First-principles data

Crystal & Case & Method & Bader charge of the Mg atom [e] & Summed ligand Bader charge [e] & Δz(Mg), outward positive [Å] & Shortest Mg–surface bond length [Å] & Number of bonds still linking the Mg atom to the surface \\
\hline
MgCl2(10-14) & top Mg atom (originally bonded to 5 Cl) carrying 2 NMe2 (the surface has 2 Cl fewer), 1.56 nm² cell & r2SCAN+rVV10 & 1.72 & -1.67 & 0.29 & 2.49 & 3 \\